Calculated properties

Crystal  Space group  System  Functional  Remark  Result
P5Sb  Cm  -  r2SCAN+rVV10  -  single-layer thickness (outermost atoms, center to center) 2.79 Å; centre-to-centre layer separation in the crystal 5.51 Å; minimum interlayer atom–atom distance 3.44 Å
(10-11) B6BaLi3NaO12 surface  R-3  O-terminated, with Li, B, O, O and 2 O beneath, from the bulk band edges  HSE06  -  E_vac − E_VBM 7.83 eV
(11-20) IrMg3O6 surface  R-3  O-terminated, with 2 Mg beneath, from the bulk band edges  HSE06  -  E_vac − E_VBM 6.91 eV
Ir3Ge7  Im-3m  dilute P solute  r2SCAN  it replaces Ge  enthalpy of dissolution per solute atom at saturation 1.13 eV; volume change -0.9 Å³ per solute atom
(112) Ge2Pt2Y surface  P4/nmm  PtGe-terminated, with Y2Pt2Ge2 beneath  r2SCAN  -  isotropic part of the surface stress tensor (positive for tension) 1.8 N/m
Hf3Co8Cu  R3m  neutral Co vacancy, site 9b at 0.17 0.83 0.9, Co-rich  r2SCAN  -  E_f 1.58 eV
Ni3Sn-type Mn3Sn  -  dilute Ti impurity  r2SCAN  it replaces Mn; with a chemical potential of 0.0 eV for the replaced atom  heat of solution with respect to the pure elemental solute -0.69 eV
4H-CSi  -  complex of P at the C position and an interstitial H atom  HSE06  shallow levels aren't counted  maximum stable charge 2 e; lowest stable charge state q_min 0 e
(001) Ba3CaZn2 surface  P4mm  Ba-terminated, with Zn, Ba and Ca beneath  r2SCAN  -  WF 2.56 eV
ZrSnTe  P4/nmm  (100) surface, ending in ZrSnTe over ZrSnTe  r2SCAN  -  E_surf 0.90 J m-2
(010) Ga3NiRu2 surface  Cmmm  Ga-terminated, with Ru beneath  r2SCAN  -  vertical relaxation of surface gallium (negative towards the centre of the slab) 0.10 Å
brownmillerite Sr2In2O5  Ima2  self-trapped hole  r2SCAN  no self-trapped carrier was found  polaron self-trapping energy 0.00 eV
bixbyite In2O3  Ia-3  Ru on In's site, site 8a at 0 0 0, in the growth that favours it most  r2SCAN with HSE06 band edges  further charges may be stable  formation energy in the +3 charge state with the Fermi level at the valence band maximum -2.82 eV; formation energy in the +2 charge state with the Fermi level at the valence band maximum -3.52 eV; formation energy in the +1 charge state with the Fermi level at the valence band maximum -1.87 eV
Ba2Mg0.5Zn0.5TeO6  Fm-3m  substitutionally disordered alloy  HSE06  -  calculated band-gap energy (incl. SOC) 3.21 eV; calculated bowing parameter b of the energy gap 0.33 eV
BaCoSn  P4/nmm  -  r2SCAN+rVV10  -  abs(m_spin) on Co (SOC) 1.82 Bohr magnetons
Ca3BN3  P4/mmm  (110) surface, ending in Ca3BN3 over Ca3BN3  r2SCAN  -  isotropic part of the surface stress tensor (positive for tension) 1.6 N/m